DFT-r2SCAN predicts that F at an interstitial site in α-BeO (charge -1) has a F–Be interatomic distance (3 closest Be neighbours) of 1.58 Å, a harmonic fluorine–beryllium stretch constant for the 3 closest beryllium atoms of 6.2 eV/Å², a F–O interatomic distance (3 closest O neighbours) of 2.09 Å, a harmonic fluorine–oxygen stretch constant for the 3 closest oxygen atoms of 13.1 eV/Å², a F–O distance (4th to 6th nearest O atoms) of 2.12 Å and a F–O stretching force constant for the 4th to 6th nearest O atoms of 11.5 eV/Å².